First-principles data

We ran PBEsol on Pt2K2RbCsTe4 (C2, no. 5) and found that its VRH shear modulus G is 8.86 GPa, its VRH Young's modulus is 23.67 GPa, its highest Γ-point phonon frequency of the simulation cell is 184.1 1/cm, its alloy formation enthalpy from the Imm2 parent compounds RbKPtTe2 and CsKPtTe2 is 0.496 meV/atom, its ν_VRH is 0.336 and its speed of sound (longitudinal, polycrystalline) is 2.474 km/s.
When the point defect P_Se (site 6 of 6) in TaSnTiSe6 (P3m1, no. 156) (1/24 substitution) is calculated with rVV10 (remark: doubtful), the substitution energy is 0.7 eV.
We ran r2SCAN on a film with its surfaces parallel to the (110) planes of CuTiZr (thickness of about 9 Å, with substitution of the outermost Cu by Ag) and found that its net magnetization is 0.4 μB per atom.
When SnAl2Te (I-42d, no. 122) is calculated with MS2, the calculated bandgap energy is 1.4 eV.
We ran r²SCAN+SOC on the (110) surface of TiV2Ir (Ama2) (9.8 Å film) and found that its calculated bandgap energy is 0.0 eV.
When the (010) TiZrSiGe surface (Pm, no. 6) (t_film = 12.9 Å) is calculated with vdW-DF3-opt2 (remark: doubtful: it includes the strain energy of another functional's geometry), the surface energy γ is 1.9 J m⁻².
We ran vdW-DF-C09 on Hf substituting for Ga (site 2 of 2) in gamma-GaSe (R3m) (1 in 14) and found that its total spin moment m_s of the cell is 1 μB and its largest local magnetic moment (spin contribution) is 0.543 μB.
When Y2ScIn3Se6 (C2/m) is calculated with vdW-DF-cx, the calculated largest gap near E_F is 0.529 eV and the calculated energy of the lowest unoccupied state relative to the highest occupied state is 0.529 eV.
We ran AM05 on ScBaNaSi2O7 (P2_1/m, no. 11) and found that its calculated largest gap near E_F is 4.811 eV and its calculated energy of the lowest unoccupied state relative to the highest occupied state is 4.811 eV.
When the point defect Pd_Fe in L12 AlFe3 (16.7% Pd doping) is calculated with PBEsol, the near-Fermi-level density of states (DOS, window half-width ≈ 0.4 eV) is 0.721 states/eV per atom, the spin polarisation near the Fermi level is -40.44 %, the total spin moment m_s of the cell is 11.56 μB and the largest local magnetic moment (spin contribution) is 2.380 μB.
When the (100) Al3Ag4 surface (Immm, no. 71) (t_film = 7.6 Å) is calculated with r2SCAN, the nearest-neighbor distance averaged over all atoms is 2.714 angstrom, the slab thickness between the outermost nuclei is 6.036 angstrom and the min. internuclear distance is 2.680 angstrom.
We ran r²SCAN+SOC on the point defect Mg_In in In3Au2PtSc3 (P31m, no. 157) (1/9 substitution) (remark: doubtful: it includes the strain energy of another functional's geometry) and found that its substitution energy is 0.3 eV.